First-principles data

Ga2SiSe [Pmm2] by r²SCAN-L -> relative energy vs. I-42d ordering 13.94 meV per atom
orthorhombic Ru$_{3}$ZrN$_{4}$ [Cmmm], under 12 GPa pressure by rev-vdW-DF2 -> density of states within about 0.2 eV of the Fermi energy 0.900 states/eV per atom
Ca2Nb2O7 [C2/m], +2% biaxial strain in the (001) plane by r²SCAN (remark: doubtful) -> electron band mass 2.28 m_e
FeInO4 [P21/c], on the lattice of RuInO4 by vdW-DF-cx -> magnetization M 0.50 μ_B/atom
rhombohedral ordered Hg$_{0.2}$Zn$_{0.8}$Te [R3m], -1% uniaxial strain parallel to [0001] by PBEsol -> electron band mass 0.05 m_e
rhombohedral NbSi$_{3}$C$_{4}$ [R3m] by GFN1-xTB (tight binding) -> density of states within about 0.2 eV of the Fermi energy 0.587 states/eV per atom
rhombohedral In$_{2}$YRbI$_{6}$ [R3] by vdW-DF-cx (remark: doubtful) -> electron band mass 1.86 m_e
SrMnSeO6 [P312] by TM -> directional harmonic mean hole mass ⟨1/m$_{h}$*⟩⁻¹ 2.780 m_e, largest local spin magnetic moment μ$_{spin}$ 2.662 Bohr magnetons
In [Fm-3m] by r²SCAN -> density of states within about 0.2 eV of the Fermi energy 0.416 states/eV per atom, average v$_{F}$ 15.60 10⁵ m/s, total-energy difference E − E_I4/mmm 1.26 meV per atom
hexagonal Pd$_{6}$TiGe$_{6}$ [P6/mmm] by r²SCAN+rVV10 (remark: doubtful: it includes the strain energy of another functional's geometry) -> formation energy -0.30 eV per atom
tetragonal NbCrF$_{6}$ [P4/mmm], NM calculation by LAK -> density of states within about 0.2 eV of the Fermi energy 1.272 states/eV per atom
rhombohedral PdAg$_{6}$ [R-3] by LDA -> C$_{33}$ 240.4 GPa, C$_{44}$ 36.09 GPa, Poisson's ratio from the Hill-averaged bulk and shear moduli 0.369, longitudinal wave speed c$_{L}$ in a polycrystal 4.259 km s⁻¹, transverse acoustic velocity v$_{T}$ in polycrystalline form 1.938 km s⁻¹, Debye temperature from elastic constants 259.2 K
trigonal Pt$_{3}$SSe$_{2}$Te$_{3}$ [P3m1] by PET-OMat-S (machine-learned potential) (remark: doubtful: it includes the strain energy of another functional's geometry) -> formation energy -0.35 eV per atom
monoclinic ordered LaZnAl$_{0.75}$In$_{0.25}$ [Pm] by N12 (remark: doubtful: it includes the strain energy of another functional's geometry) -> formation energy -0.47 eV per atom
monoclinic AlTeS [P2$_{1}$/c], +4.5% shear deformation between [010] and [001] by BEEF-vdW -> theoretical energy gap 0.00 eV
tetragonal Ga$_{12}$AuPtSr$_{2}$ [I4/mmm] by r²SCAN -> formation energy -0.48 eV per atom
PtTaNbTe6 [Cm], -1.5% biaxial strain in the (001) plane by rVV10 -> density of states within about 0.2 eV of the Fermi energy 0.241 states/eV per atom, total energy per atom referenced to zero strain 2.936 meV per atom, mean in-plane stress σ$_{∥}$ (positive = tensile) -1.189 GPa
VTe2 [R3m], at 1.5 GPa by LDA (VWN) (remark: doubtful: differences from other cells or methods may come from unequal k-meshes, smearings or other settings) -> density of states within about 0.2 eV of the Fermi energy 0.860 states/eV per atom, spin polarization near the Fermi level -18.19 %, largest local spin magnetic moment μ$_{spin}$ 0.505 Bohr magnetons
triclinic C$_{32}$H$_{30}$O$_{8}$S$_{2}$ [P-1], under 1.5 GPa pressure by HSE06+D3(BJ) (remark: doubtful: the cell isn't fully relaxed) -> theoretical minimum direct band gap 1.251 eV, directional harmonic mean hole mass ⟨1/m$_{h}$*⟩⁻¹ 5.537 m_e
rhombohedral Sn$_{2}$Os$_{3}$Nb$_{2}$ [R3m] by PBEsol -> formation energy -0.09 eV per atom
hexagonal SeS$_{2}$ [P6$_{3}$/mmc] by PBEsol+D3(BJ) (remark: doubtful: it relaxed to a cell whose proportions differ from the given one's by over 8%) -> formation energy 0.29 eV per atom
tetragonal ordered MgS$_{0.5}$Se$_{0.25}$Te$_{0.25}$ [I-42m] by PET-MAD-S 1.6 (machine-learned potential) -> incompressibility 49 GPa
tetragonal In$_{5}$Mn$_{4}$Fe [P4/mmm] by SevenNet-l3i5 (machine-learned potential) (remark: doubtful: it relaxed to a cell whose proportions differ from the given one's by over 8%) -> lowest q = 0 optical phonon frequency ν$_{opt}$ (minus sign if imaginary) 38.73 cm^-1
TiNi2Al [P4/mmm] by HSE06 -> formation energy -0.53 eV per atom
tetragonal PbGeSi$_{4}$N$_{8}$ [I-4] by GFN1-xTB (tight binding) -> C$_{13}$ 118.8 GPa, C$_{33}$ 238.6 GPa, C$_{44}$ 92.83 GPa, Poisson's ratio from the Hill-averaged bulk and shear moduli 0.291, longitudinal wave speed c$_{L}$ in a polycrystal 7.181 km s⁻¹, transverse acoustic velocity v$_{T}$ in polycrystalline form 3.897 km s⁻¹
triclinic C$_{46}$H$_{54}$Si$_{2}$ [P-1] by r²SCAN+D3(BJ) (remark: doubtful: the cell isn't fully relaxed) -> directional harmonic mean hole mass ⟨1/m$_{h}$*⟩⁻¹ 2.289 m_e
orthorhombic SiN [Pnnm] by MACE-MPA-0 (machine-learned potential) -> incompressibility 84 GPa
hexagonal Ba$_{2}$AuKSb$_{2}$ [P-6m2] by r²SCAN -> density of states within about 0.4 eV of the Fermi energy 0.491 states/eV per atom
L12 Al$_{3}$Ti, -3% uniaxial strain parallel to [110] by HSE06 -> theoretical energy gap 0.00 eV [observed: unstrained Al3Ti (phase not stated): band gap 0 eV (metallic, no gap)]
rhombohedral ordered Sc$_{2}$Cd$_{0.5}$Zn$_{0.5}$Cu [R-3m], biaxially strained by +1.5% in the (0001) plane, cell otherwise fixed by BEEF-vdW -> density of states within about 0.2 eV of the Fermi energy 0.973 states/eV per atom
monoclinic Ir$_{2}$NiSe$_{4}$ [C2/m] by r²SCAN -> formation energy -0.24 eV per atom
hexagonal PdZr$_{3}$Hf$_{3}$Sb$_{2}$ [P-62m], ε$_{biax}$ = +4.5% in the (0001) plane by SCAN -> density of states within about 0.2 eV of the Fermi energy 0.542 states/eV per atom